Computed values

Within r2SCAN+rVV10, the reaction Hf(NMe2)4 → Hf(NMe2)3* + NMe2* (Hf(NMe2)4 = tetrakis(dimethylamido)hafnium) at a full inhibitor layer of (diethylamino)trimethylsilane (bound by SiMe3(NEt2) → SiC7H18N* + ½ H2; 2.0 per nm²) on bare tungsten(110) (1.48 nm² cell) (remark: an unconfirmed saddle; other bonds change too; the inhibitors move aside, over an unknown barrier) is found to have a Bader charge of the reacting W atom at the transition state of 0.32 e, a Bader charge of the reacting Hf atom at the transition state of 2.31 e and a Bader charge of the reacting N atom at the transition state of -1.18 e.